Simulation summary

Compound & System & Method & Remark & Result \\
\hline
otherwise hydrogen-saturated 2×1 silicon (001) surface & band of the antisymmetric Ge-H stretch of GeH3 bonded to Ge (2 modes per cell) at the reacting site after the step GeH4(g) → GeH3* + H* (at the two atoms of one dimer (bare Si and bare Ge)), 2.4 nm² cell & GGA-PBEsol & not checked against measurements; the product may have lower forms & infrared intensity (per cell, field normal to the surface) 5.5 km/mol \\
amorphous SiO$_{2}$ slab bearing 4.1 OH per square nanometer of surface & band of the bend of CH bonded to two C and Hf (the 2nd highest in wavenumber of 6 such; one mode per cell) at the reacting site after the step O-H* + O-Hf(C5H5)(NMe2)2* → (O)2Hf(C5H5)(NMe2)* + HNMe2 (earlier: HfCp(NMe2)3 binds at O-H and loses NMe2 as HNMe2), 1.5 nm² cell & GGA-PBEsol & not checked against measurements; one small patch, and a learned potential made the glass; the product may have lower forms; rough, from few k-points & infrared intensity (per cell, summed over both in-plane directions) 0.0 km/mol \\